Simulation summary

Crystal  Space group  Theory  Result
NbFeIrGa  F-43m  r2SCAN  g(EF) 0.32 per eV per atom
LaFeGaAl2  P4/mmm  r2SCAN  shortest Fe–Al bond length 2.29 Å; shortest Fe–Ga bond length 2.31 Å; shortest La–Ga bond length 3.24 Å
ScMnB4  Pbam  r2SCAN  worst-axis ρ0λ 26.6 ×10⁻¹⁶ Ω m²
InMgY2N  #123  r2SCAN  absolute value of eQV_zz/h at the nitrogen nucleus 1.39 MHz; frequency of the uppermost N NQR line 1.04 MHz
GaCu2BaS4  #121  r2SCAN  logarithmic derivative of the magnetic moment with respect to volume 1.39; bulk modulus 60.3 GPa
AuIr2Mg8  #12  r2SCAN  cell volume per atom 18.1 Å³/atom
Sc2HfZn3  P-3m1  r2SCAN  absolute value of eQV_zz/h at the hafnium nucleus 483 MHz; frequency of the uppermost Hf NQR line 103 MHz
Mg2YLa2  #65  r2SCAN  bare Drude plasma energy 3.03 eV; lowest of the three principal unscreened plasma energies 2.40 eV; energy of the lowest-lying plasmon 10.74 eV; −Re(ε)/Im(ε) at a wavelength of 633 nm 0.52; solar absorptivity of the opaque material 35 %; visible light transmittance of a 10 nm film 24 %
Ir6ZrMg5  #65  r2SCAN  E_f -0.51 eV atom⁻¹
BeCd3Te4  #121  r2SCAN+rVV10 shifted to the HSE06 gap  index of refraction at 589 nm for light polarized perpendicular to the c-axis 3.08; refractive index for 589 nm light polarised parallel to the c-axis 3.01
HfTaNiSi2  C2/m  r2SCAN  400–700 nm absorption cross section per volume of a sphere in water in the small-particle limit 12 μm²/μm³; 700–1350 nm absorption cross section per volume of a sphere in water in the small-particle limit 4.7 μm²/μm³
AuMg3Ca  #11  r2SCAN  imaginary dielectric function ε2 (interband only) at 0.5 eV 103; imaginary dielectric function ε2 (interband only) at 0.75 eV 71; imaginary dielectric function ε2 (interband only) at 1 eV 40; imaginary dielectric function ε2 (interband only) at 1.25 eV 25; imaginary dielectric function ε2 (interband only) at 1.5 eV 18; imaginary dielectric function ε2 (interband only) at 2 eV 12
Sr3Pd8Bi  R3m  r2SCAN  ωp 2.34 eV; RMS Fermi velocity 2.70 ×10⁵ m/s; product of resistivity and mean free path 26.1 ×10⁻¹⁶ Ω m²; ħω_p,min 1.82 eV; plasma frequency along the direction where it is highest 2.57 eV; ρ0λ along the best axis 22.2 ×10⁻¹⁶ Ω m²
AlGa2PdSc4  #166  r2SCAN  average partial charge on scandium by Bader partitioning 1.45 e; average partial charge on palladium by Bader partitioning -1.80 e; average partial charge on gallium by Bader partitioning -1.41 e; average partial charge on aluminum by Bader partitioning -1.17 e
HgRb6S4  #186  r2SCAN+SOC  spin splitting ΔEVB 15 meV; k-linear spin-splitting coefficient of the valence band 0.13 eV Å; magnitude of the conduction-band spin splitting 0.00 meV
ScTi2InN  P4/mmm  r2SCAN  Vzz at the N nucleus 1.16 ×10²¹ V/m²; asymmetry parameter of the electric field gradient at N 0.00; absolute value of eQV_zz/h at the nitrogen nucleus 0.572 MHz; frequency of the uppermost N NQR line 0.429 MHz